With HISS, we obtain for the (010) surface of TiBi2 (space group Fddd) (5.1 Å film) an electronic density of states near the Fermi level (within about 0.2 eV) of 0.494 states/eV per atom.